Computed values

interstitial O near the interface of amorphous Al2O3 on amorphous SiO2, 5.6 Å into the amorphous SiO2 from interface 1, bonded to 1 O + 1 Si at charge +1, bonded to 2 Si at charge -2
functional: HSE
remark: one site in one model; not converged with the cell's size; this method missed its lab check
vertical trap level E_T − E_V(a-Al2O3) for charge +1 → 0: 2.10 eV
reorganization energy in the final charge state, q = +1 → 0: 1.93 eV
mass-weighted atomic displacement on charge capture or emission, ΔQ (+1/0): 2.5 amu^½ Å